Simulation summary

Al$_3$GaP$_2$Sb$_2$ in Pm / DFT-HSE06 / mixing energy relative to Al$_2$PSb and Ga$_2$PSb in the Pmc21 structure: 0.324 meV/atom
AlGa3P2Sb2 in Pm / DFT-HSE06 / mixing energy relative to Al$_2$PSb and Ga$_2$PSb in the Pmc21 structure: 3.045 meV/atom